Compound; Space group; System; Functional; Remark; Result
HgZn5S3Se3; Pmm2; -; hybrid DFT (HSE06); -; "calculated largest energy gap near the Fermi level 1.844 eV; calculated energy of the lowest unoccupied state relative to the highest occupied state 1.844 eV"
AlIn2Zr; I4/mmm, tetragonal; -; HISS; -; calculated energy gap 0.00 eV
Li3SbO4 (110) surface; P2/c, monoclinic; film thickness 7.6 Å; DFT (PBEsol); -; electron affinity 3.13 eV
InTi3; Pm-3m, cubic; Ge on the In site (Ge(In)), substitution level 1/8; rev-vdW-DF2; -; electronic density of states near the Fermi level (within about 0.4 eV) 1.331 states/eV per atom
YLa4Se5 (001) surface; I4/m, tetragonal; film thickness 6.0 Å; r2SCAN+SOC; -; work function Φ 2.67 eV
AlGaBeTe4; I-4, tetragonal; neutral Ga antisite on the Al site (Ga(Al)), 35 atoms/cell; hybrid DFT (HSE06); -; "calculated largest energy gap near the Fermi level 1.752 eV; calculated energy of the lowest unoccupied state relative to the highest occupied state 1.752 eV"
AlTi4C2S; P-6m2, hexagonal; neutral Ti monovacancy (V(Ti)) (site 1 of 2), 32 atoms per supercell, pure elements as reference; OFR2; doubtful: it includes the strain energy of another functional's geometry; energy of formation 4.68 eV
CoMo2B2 (100) surface; Immm, orthorhombic; film thickness 6.3 Å; DFT (r2SCAN); -; electronic density of states near the Fermi level (within about 0.2 eV) 0.611 states/eV per atom
Hg2Cd3SeTe4 (11-20) surface; R3m, rhombohedral; film thickness 9.1 Å; rVV10; -; electron affinity 4.35 eV
AlAuTa2 (110) surface; P4mm, tetragonal; film thickness 6.0 Å; DFT (r2SCAN); doubtful; electronic density of states near the Fermi level (within about 0.2 eV) 0.601 states/eV per atom
CrNaCs2F6 (110) surface; Fm-3m, cubic; film thickness 6.1 Å; HSEsol; -; calculated energy gap 5.02 eV
HfYP2; -; (11-20)-oriented slab, film thickness ~8 Å, plane indexed on the ordered lattice, Er replacing the outermost Y atoms; DFT (PBEsol); -; calculated energy gap 0.00 eV